1. CdCl2, nanosheet: LDA theoretical minimum direct band gap 3.711 eV
2. InTe, nanosheet, two layers, turned 180°, Te over a hollow: LDA theoretical minimum direct band gap 0.985 eV
3. HfSSe, nanosheet, two layers, parallel, S over Hf: rSCAN theoretical minimum direct band gap 1.804 eV
4. ScSbSe2Te, nanosheet, two layers, parallel, Te over a deeper Se: r²SCAN (remark: doubtful: the gap is so narrow that the bands may be crossed or inverted) theoretical minimum direct band gap 0.026 eV
5. BiSnSbTe4, nanosheet, two layers, parallel, Te over a deeper Te: optB88-vdW theoretical minimum direct band gap 0.462 eV
6. ZrSSe, nanosheet, two layers, parallel, Se over Zr: HSE06 theoretical minimum direct band gap 1.913 eV
7. SbGaSe2S, sheet, two layers, turned 180°, Se over S: PBE+D3(BJ) theoretical minimum direct band gap 1.151 eV
8. PtS2, nanosheet, two layers, parallel, S over Pt: HSE06@PBE theoretical minimum direct band gap 2.257 eV
9. ordered GaTe0.5Se0.5, nanosheet, two layers, parallel, Te over Se: PBE+D3(BJ) theoretical minimum direct band gap 0.915 eV
10. MoSeTe, sheet: r²SCAN theoretical minimum direct band gap 1.395 eV
11. SnSSe, sheet, two layers, parallel, S over S: HSE03 theoretical minimum direct band gap 1.716 eV
12. InGaTe2, sheet, two layers, turned 180°, Te over Te: PBE0+D3(BJ)-ATM theoretical minimum direct band gap 2.522 eV
13. PtTe2, nanosheet, two layers, parallel, Te over Te: PBE+D3(BJ) theoretical minimum direct band gap 0.532 eV
14. InS, sheet, two layers, turned 180°, S over In: HSE06@PBE theoretical minimum direct band gap 2.158 eV
15. PtSe2, nanosheet, two layers, parallel, Se over Pt: r²SCAN theoretical minimum direct band gap 1.279 eV
16. PbCl2, nanosheet, two layers, turned 180°, Cl over Cl: r²SCAN theoretical minimum direct band gap 3.858 eV
17. Si3H, nanosheet, two layers, turned 180°, H over H: GLLB-SC theoretical minimum direct band gap 2.157 eV
18. ordered InTe0.5Se0.5, nanosheet, two layers, parallel, Se over Te: PBE theoretical minimum direct band gap 0.842 eV
19. WSeTe, nanosheet, two layers, parallel, Te over W: rVV10 theoretical minimum direct band gap 0.813 eV
20. MoTe2, nanosheet, two layers, turned 180°, Te over a hollow: vdW-DF-cx theoretical minimum direct band gap 1.096 eV
21. BiSbSTe2, nanosheet: HSE06 theoretical minimum direct band gap 1.551 eV
22. GaS, nanosheet, two layers, turned 180°, S over a hollow: HSE06@PBE theoretical minimum direct band gap 3.189 eV
23. MoSTe, sheet: HSEsol theoretical minimum direct band gap 2.087 eV
24. InGaSeTe, sheet, two layers, turned 180°, Te over In: optB88-vdW theoretical minimum direct band gap 1.057 eV
25. SnS2, sheet, two layers, parallel, S over a deeper S: PBE+D3(BJ) theoretical minimum direct band gap 1.688 eV
26. WO2, nanosheet: PBE theoretical minimum direct band gap 1.950 eV
27. ZrS2, nanosheet, two layers, turned 180°, S over Zr: LDA (VWN) theoretical minimum direct band gap 1.508 eV
28. InGaO2, sheet, two layers, parallel, O over O: PBE+D3(BJ) (remark: doubtful: the gap is so narrow that the bands may be crossed or inverted) theoretical minimum direct band gap 0.827 eV
29. Ge2SbBiSe5, nanosheet, two layers, parallel, Se over Se: HSE06 theoretical minimum direct band gap 0.948 eV
30. HfSe2, nanosheet, two layers, turned 180°, Se over Se: optB86b-vdW theoretical minimum direct band gap 0.967 eV
31. PtSSe, nanosheet, two layers, parallel, Se over Se: PBE+D3(BJ) theoretical minimum direct band gap 0.895 eV
32. GeBi2SeTe3, nanosheet: PBEsol (remark: doubtful: the gap is so narrow that the bands may be crossed or inverted) theoretical minimum direct band gap 0.444 eV